Simulation summary

Calculations on BiBaSbO₆ (P312) with DFT-r2SCAN yield a C33 of 94.67 GPa, a C44 of 32.74 GPa, a Poisson's ratio (Voigt–Reuss–Hill average) of 0.313, an aggregate compressional wave velocity VP of 4.675 km s⁻¹, a transverse elastic wave velocity in the polycrystal of 2.440 km s⁻¹ and a Debye temperature (elastic) of 318.1 K. With DFT-PBEsol, we obtain for Ta4RhAl (I422) a C33 of 297.7 GPa, a C44 of 37.16 GPa, a Poisson's ratio (Voigt–Reuss–Hill average) of 0.395, an aggregate compressional wave velocity VP of 4.419 km s⁻¹, a transverse elastic wave velocity in the polycrystal of 1.839 km s⁻¹ and a Debye temperature (elastic) of 242.1 K. With DFT-PBEsol, we obtain for Al₄Pd₂Sc₃ (P6̄) (at the lattice parameters of Sc₃Pd₂In₄) a C33 of 83.00 GPa, a C44 of 60.17 GPa, a Poisson's ratio (Voigt–Reuss–Hill average) of 0.197, an aggregate compressional wave velocity VP of 5.187 km s⁻¹, a transverse elastic wave velocity in the polycrystal of 3.188 km s⁻¹ and a Debye temperature (elastic) of 386.7 K. With DFT-r2SCAN, we obtain for Co4CdIn3 (P4/mmm) a C33 of 213.7 GPa, a C44 of 95.77 GPa, a Poisson's ratio (Voigt–Reuss–Hill average) of 0.291, an aggregate compressional wave velocity VP of 4.996 km s⁻¹, a transverse elastic wave velocity in the polycrystal of 2.712 km s⁻¹ and a Debye temperature (elastic) of 368.3 K. With DFT-HSE06, we obtain for Rb₂SI₄ (I4/mmm) a C33 of 13.23 GPa, a C44 of 3.97 GPa, a Poisson's ratio (Voigt–Reuss–Hill average) of 0.263, an aggregate compressional wave velocity VP of 1.920 km s⁻¹, a transverse elastic wave velocity in the polycrystal of 1.089 km s⁻¹ and a Debye temperature (elastic) of 99.33 K. Calculations on Cu₇Ni (I4/mmm) with DFT-r2SCAN yield a C33 of 210.4 GPa, a C44 of 98.12 GPa, a Poisson's ratio (Voigt–Reuss–Hill average) of 0.338, an aggregate compressional wave velocity VP of 5.236 km s⁻¹, a transverse elastic wave velocity in the polycrystal of 2.589 km s⁻¹ and a Debye temperature (elastic) of 385.8 K. Calculations on In₂Mg₃O₆ (R3m) with DFT-r2SCAN yield a C33 of 193.8 GPa, a C44 of 55.69 GPa, a Poisson's ratio (Voigt–Reuss–Hill average) of 0.332, an aggregate compressional wave velocity VP of 6.581 km s⁻¹, a transverse elastic wave velocity in the polycrystal of 3.300 km s⁻¹ and a Debye temperature (elastic) of 471.7 K. Calculations on Mo5W4Al (P4/mmm) (on the lattice of Ta5W4Al) with DFT-PBEsol yield a C33 of 295.3 GPa, a C44 of 71.05 GPa, a Poisson's ratio (Voigt–Reuss–Hill average) of 0.303, an aggregate compressional wave velocity VP of 4.977 km s⁻¹, a transverse elastic wave velocity in the polycrystal of 2.644 km s⁻¹ and a Debye temperature (elastic) of 345.4 K. With DFT-r2SCAN, we obtain for AuBaP (I4̄m2) (at the lattice parameters of SrAuP) a C33 of 175.0 GPa, a C44 of 36.53 GPa, a Poisson's ratio (Voigt–Reuss–Hill average) of 0.314, an aggregate compressional wave velocity VP of 4.238 km s⁻¹, a transverse elastic wave velocity in the polycrystal of 2.208 km s⁻¹ and a Debye temperature (elastic) of 257.6 K. Calculations on Ag₂Pt₅Zr (I4/mmm) (at the lattice parameters of ZrPt₅Cu₂) with DFT-r2SCAN yield a C33 of 369.9 GPa, a C44 of 163.9 GPa, a Poisson's ratio (Voigt–Reuss–Hill average) of 0.366, an aggregate compressional wave velocity VP of 4.901 km s⁻¹, a transverse elastic wave velocity in the polycrystal of 2.252 km s⁻¹ and a Debye temperature (elastic) of 307.2 K. Calculations on ScRuC2 (P4/nmm) with DFT-PBEsol yield a C33 of 381.4 GPa, a C44 of 36.96 GPa, a Poisson's ratio (Voigt–Reuss–Hill average) of 0.374, an aggregate compressional wave velocity VP of 6.824 km s⁻¹, a transverse elastic wave velocity in the polycrystal of 3.065 km s⁻¹ and a Debye temperature (elastic) of 456.1 K. With vdW-DF3-opt1, we obtain for NiMgN (P4/mmm) a C33 of 599.5 GPa, a C44 of 47.35 GPa, a Poisson's ratio (Voigt–Reuss–Hill average) of 0.276, an aggregate compressional wave velocity VP of 7.104 km s⁻¹, a transverse elastic wave velocity in the polycrystal of 3.950 km s⁻¹ and a Debye temperature (elastic) of 582.0 K.